Calculated properties

Calculations on a Zn atom (bonded to 4 O at 1.89 to 2.03 Å) in amorphous GaZnO_x (Ga/Zn = 1/5) (pristine structure from quench run 6) with r2SCAN (remark: such values missed their lab check; a learned potential made the glass) yield a quadrupole coupling C_Q of ⁶⁷Zn of -21.8 MHz and a field-gradient asymmetry η of 0.74.